Simulation summary

V5ZrC4 in P3m1, constrained to the ZrTi5C4 lattice / rev-vdW-DF2 (remark: doubtful: a control may not isolate what it is meant to, or may not be quite as described) / density of states within about 0.2 eV of the Fermi level 0.796 states/eV per atom